Calculations on SbAlPAs (space group P3m1) with PBE+D3(BJ) (remark: doubtful: it includes the strain energy of another functional's geometry) yield an E_f of -0.03 eV atom⁻¹.
With PET-MAD-S 1.6 (machine-learned potential), we obtain for GaInPSb (space group Cm) (remark: doubtful: it includes the strain energy of another functional's geometry) an E_f of -0.23 eV atom⁻¹.
Calculations on MnFeCo2Ni4 (space group Pmm2) with GGA-PBEsol yield an E_f of -0.04 eV atom⁻¹.
Calculations on SrAg4PSb (space group R3m) with GGA-PBEsol yield an E_f of -0.29 eV atom⁻¹.
Calculations on titanium ruthenium nickel silicide (TiRuNiSi2) (space group I-4m2) with PET-OMat-S (machine-learned potential) yield an E_f of -0.57 eV atom⁻¹.
Calculations on TiBrCl (space group Imma) with LDA (remark: doubtful: it includes the strain energy of another functional's geometry) yield an E_f of -1.31 eV atom⁻¹.
With LDA, we obtain for CdSiN2 (space group P-6m2) an E_f of 0.76 eV atom⁻¹.
With LDA, we obtain for LiCs2SbI6 (space group P4/mmm) an E_f of -1.30 eV atom⁻¹.
Calculations on Mg3CdZn4O8 (space group Pm) with SCAN (remark: doubtful: it includes the strain energy of another functional's geometry) yield an E_f of -2.05 eV atom⁻¹.
With rSCAN, we obtain for SnMgCSe (space group R3m) (remark: doubtful: it includes the strain energy of another functional's geometry) an E_f of 0.31 eV atom⁻¹.
Calculations on barium lead tin selenide (Ba2PbSnSe6) (space group P4/mmm) with SevenNet-l3i5 (machine-learned potential) yield an E_f of -0.82 eV atom⁻¹.
Calculations on In2GaP3 (space group Imm2) with GGA-PBEsol yield an E_f of -0.26 eV atom⁻¹.
Calculations on cesium holmium bromide (Cs3HoBr6) (space group Fm-3m) with SevenNet-l3i5 (machine-learned potential) yield an E_f of -1.94 eV atom⁻¹.
Calculations on the Co-Au-Sn compound Co3Au3Sn2 (space group R-3m) with GGA-PBE (remark: doubtful: it relaxed to a cell whose proportions differ from the given one's by over 8%) yield an E_f of 0.15 eV atom⁻¹.
Calculations on Hf2NbO6 (space group P-3m1) with r²SCAN yield an E_f of -3.41 eV atom⁻¹.
With PET-OMat-S (machine-learned potential), we obtain for TiNbS4 (space group Cmmm) an E_f of -1.01 eV atom⁻¹.